Calculated properties

formula	symmetry	case	method	remark	result	experiment
Ni2CoWMoSi4	Cm, monoclinic	-	LAK	doubtful: it includes the strain energy of another functional's geometry	enthalpy of formation 0.09 eV per atom	-
Zn3MgCsAs3	Pmm2, orthorhombic	-	r²SCAN	-	average volume per atom 24.1 Å^3/atom	-
zinc-blende mercury selenide	-	-	r²SCAN	-	enthalpy of formation -0.25 eV per atom	formation enthalpy -60 kJ/mol (α, 298.15 K, third-law evaluation, gas flow vapour pressure)
Nb5In	P4/mmm	(110) surface, 9.6 Å film	TASK	-	DOS within ~0.2 eV of E_F 1.005 states/eV per atom	-